PBE+D3 predicts that the (001) surface of GeSiO4 [P21/c] (7.0 Å film) (remark: doubtful: it includes the strain energy of another functional's geometry) has a surface energy γ of 1.62 J m⁻².